Compound	Symmetry	System	Theory	Remark	Work function φ [eV]
(010) Sr2Au3Ag surface	Cm	4.7 Å thick	r2SCAN+SOC	doubtful	3.91
(110) LaAgInGa surface	F-43m	10.0 Å thick	PBEsol	-	3.69
IrNiCuAl	-	slab cut parallel to the (110) plane, roughly 8 Å in thickness, outermost Al sites occupied by Pt	vdW-DF-C09	-	5.20
(110) ZrTi3Nb3 surface	P2_1/m	7.7 Å thick	rMS-RPBEl	-	3.41
ScPd2Sn	-	slab cut parallel to the (10-10) plane, slab thickness of about 12 Å, indexed in the ordered cell, Pd atoms nearest the surface replaced with Ag	PBEsol	-	3.83
Ag8In	I4/mmm	(100) surface, 4.3 Å film	HSEsol	doubtful	4.18
Mg2Co3Ga	-	slab cut parallel to the (10-10) plane, thickness ≈ 8 Å, indices referred to the ordered cell	HSE06	doubtful	3.52
HfZrCoNi	Amm2	(110) surface, 3.8 Å film	vdW-DF2	-	3.59
W2O3I4	C2/m	two-dimensional structure, 2L	PBEsol	-	4.49
(11-20) BaIr surface	R-3m	6.5 Å thick	LDA	doubtful	1.82
NiAl2	-	slab cut parallel to the (100) plane, film thickness ca. 8 Å, Miller indices {100} referred to the underlying tetragonal lattice	HSE06	doubtful	4.62
(001) HfPo surface	Fm-3m	5.9 Å thick	r2SCAN	-	3.45
Zr2Al3	-	slab cut parallel to the (110) plane, ≈9-Å-thick layer, film plane {210} in the underlying cubic frame, outermost Al exchanged for Sn	PBEsol	-	3.76
Ta4W2Mo3	P-3m1	(10-10) surface, 3.9 Å film	PBEsol	-	4.33
(11-20) V4N2PAs surface	P-6m2	4.5 Å thick	HSEsol	-	4.55
(11-20) Mn2IrN surface	P-6m2	4.0 Å thick	LDA	-	4.42
TiTaC2	P-3m1	(10-10) surface, 6.3 Å film	r2SCAN	-	4.06
Fe2Co3Ga	P-3m1	(10-10) surface, 6.9 Å film	r2SCAN	-	4.43
(110) ScIrBi surface	F-43m	4.5 Å thick	LDA	-	4.02
(100) Mg2LaZn4 surface	I4/mmm	10.4 Å thick	HISS+SOC	-	4.15
(010) NbCuSn surface	Pnma	5.8 Å thick	HSEsol+SOC	-	4.74
CaZn2AlSi	I-4m2	(100) surface, 4.0 Å film	r2SCAN	-	4.35
Tc2P3	-	slab cut parallel to the (100) plane, roughly 10 Å in thickness, outermost P sites occupied by As	optB86b-vdW	-	5.03
ZrMoSe4	-	As_{Se} (next to 2 Mo and 1 Zr) in a sheet, 1 of 24 replaced	HSE06	doubtful: a missing or small moment may come from starting with too little spin, or none	5.43